DFT results

wurtzite GaN with Ca on 12.5% of the cation sites and compensating vacancies on 4.17% of the N sites, stress-free, one quasi-random Ga42Ca6N46 cell, lowest unconstrained path found for polarization reversal in 48 formula units
functional: LDA
remark: not checked against measurements
polarization reversal barrier: 74.9 meV per formula unit

polar orthorhombic HfO$_2$ (space group Pca2_1) with 3.12% of the cations replaced by Sc and 3.12% by Ta, zero pressure, single Hf$_{30}$ScTaO$_{64}$ SQS realization, uniform (no nucleation or domain walls) switching via Pbcm with through-plane O displacement past the cations
functional: r²SCAN
remark: not checked against measurements
polarization reversal barrier: 179.9 meV per formula unit
energy difference between the reversed and initial states at fixed dopant positions: -0.1 meV per formula unit
ferroelectric polarization P$_s$ along c, half of the total reversal 2P_s: 69.5 μC cm⁻²

AlN (wurtzite), La content 8.33% of cation sites, (0001) film with ε$_{xx}$ = ε$_{yy}$ = +3% in the film plane, one Al$_{44}$La$_4$N$_{48}$ SQS supercell, all dipoles reversed together via the layered hexagonal structure
functional: r²SCAN+rVV10
remark: not checked against measurements
polarization reversal barrier: 265.0 meV per formula unit
energy difference between the reversed and initial states at fixed dopant positions: 1.0 meV per formula unit
ferroelectric polarization P$_s$ along c, half of the total reversal 2P_s: 113.3 μC cm⁻²

wurtzite Ga0.75Sc0.25N with In on 8.33% of the cation sites, stress-free, one quasi-random Ga32Sc12In4N48 cell, lowest unconstrained path found for polarization reversal in 48 formula units
functional: r²SCAN
remark: not checked against measurements
polarization reversal barrier: 85.6 meV per formula unit